Q: What does DFT-r2SCAN give for the (1 1 0) surface of Rh2CoAl3 [#123] (8.3 Å slab) (remark: doubtful)?
A: The workfunction is 4.85 eV.

Task: estimate the PET-OMat-S (machine-learned potential) result for a neutral antimony vacancy in Al4As3Sb [#24] (supercell size: 32 atoms, reference: pure elements).
Answer: formation enthalpy 3.10 eV

Task: estimate the DFT-r2SCAN result for a substitutional cadmium impurity at the indium site in CuIn2Bi2 [#15] (1 in every 12 substituted).
Answer: energy of substitution 0.08 eV

Task: estimate the MACE-MPA-0 (machine-learned potential) result for the (11-20) surface of BaAu6Ge [#166] (10.2 Å slab).
Answer: surface energy 0.60 J/m^2

Task: estimate the DFT-PBEsol result for the (110) surface of Pt2Pd [I4/mmm] (9.8 Å film).
Answer: average DOS within approximately ±0.2 eV of the Fermi level 1.803 states/eV per atom

Q: What does GFN1-xTB (tight binding) give for Sn2Ge11Si3 [#6]?
A: The computed highest occupied to lowest unoccupied eigenvalue gap is 0.000 eV.

Task: estimate the DFT-PBEsol result for a (11-20)-oriented film of MgTi3O6 (approximately 8 Å thick, indexed in the ordered unit cell, with Se on the outermost O sites).
Answer: avg. NN distance rNN 2.035 Å, geometric thickness (center to center of the outermost atoms) 8.828 Å and substituent–host nearest-neighbor distance in the film 2.429 Å

In experiments on Cr (bcc, Im-3m), the mean surface energy is 2.32 J/m² (best value, extrapolated to 0 K).
Q: What does optB86b-vdW give for the (111) surface of Cr [Pm-3n] (6.8 Å film) (remark: doubtful: it includes the strain energy of another functional's geometry)?
A: The surface energy is 3.94 J/m^2.

Q: What does BEEF-vdW give for Ni3AlTe4 [#121]?
A: The formation energy from the elements is -0.14 eV/atom.

Q: What does DFT-PBEsol give for a neutral Sr vacancy (site 1 of 2) in Sr4MoAlO8 [Cmmm] (28-atom cell)?
A: The average DOS within approximately ±0.4 eV of the Fermi level is 0.002 states/eV per atom and the total spin moment ms of the cell is 0.000 μ_B.

Task: estimate the r2SCAN+D3(BJ)-ATM result for the (010) surface of KCNSe [P21/c] (3.7 Å film).
Answer: computed band gap 4.29 eV

Q: What does vdW-DF2 give for Ni2Cu [#141]?
A: The magnetization M is 0.27 Bohr magnetons per atom.

Task: estimate the r2SCAN+D4 result for a substitutional antimony impurity at the sulfur site (site 2 of 2) in orthorhombic AgGaS2 (1 in every 16 substituted).
Answer: computed highest occupied to lowest unoccupied eigenvalue gap 0.511 eV

Q: What does DFT-r2SCAN give for the (101) surface of Pt4Pd5Ge4 [I4/m] (11.1 Å film)?
A: The avg. NN distance rNN is 2.448 Å, the slab thickness between the outermost nuclei is 9.705 Å and the closest atom–atom distance is 2.373 Å.

Q: What does PET-MAD-S 1.6 (machine-learned potential) give for Hg substituting for Au in CsCl-type CsAu [Pm-3m] (1 in 16)?
A: The energy of substitution is 0.14 eV.

Q: What does r2SCAN+SOC give for the (0 0 1) surface of Sr2NbN3 [#15] (12.5 Å slab)?
A: The valence band maximum below the vacuum level is 4.09 eV.

Q: What does rVV10 give for a substitutional bromine impurity at the selenium site (site 3 of 4) in In3GaSe4 [#160] (1 in every 16 substituted)?
A: The energy of substitution is 0.30 eV.

Task: estimate the r2SCAN+D3(BJ) result for a neutral selenium vacancy (site 1 of 7) in TiPt4S3Se7 [#156] (supercell size: 45 atoms, reference: pure elements).
Answer: formation enthalpy 1.94 eV

Task: estimate the DFT-HSE06 result for a substitutional lithium impurity at the copper site in infinite-layer SrCuO2 (1 in every 8 substituted) (remark: doubtful: the cells may be in different spin or electronic states, so their differences needn't come from the stated change).
Answer: average DOS within approximately ±0.4 eV of the Fermi level 0.123 states/eV per atom

Task: estimate the PBEsol+DMFT result for Mn substituting for Ta in TaCo2 [Fd-3m] (25% Mn).
Answer: largest long-lived d-shell local moment in the paramagnetic state 3.111 μ_B and largest instantaneous d-shell moment m_inst 3.375 μ_B

Task: estimate the DFT-r2SCAN result for the (1 1 0) surface of TiMnAl2 [#123] (3.9 Å slab).
Answer: average DOS within approximately ±0.2 eV of the Fermi level 0.479 states/eV per atom, spin polarization near the Fermi level -24.53 % and maximum atom-resolved spin moment 3.994 μ_B

Q: What does N12 give for the (1 0 0) surface of Ca2Pt2Sn [#71] (4.4 Å slab)?
A: The computed band gap is 0.00 eV.

Q: What does r2SCAN+SOC give for a substitutional tungsten impurity at the molybdenum site in MoPt2 [#63] (1 in every 12 substituted) (remark: doubtful: it includes the strain energy of another functional's geometry)?
A: The energy of substitution is 0.12 eV.

Task: estimate the DFT (LDA) result for a substitutional tantalum impurity at the germanium site in Ge2N2O [#8] (1 in every 12 substituted).
Answer: total spin moment ms of the cell 0.926 μ_B and maximum atom-resolved spin moment 0.491 μ_B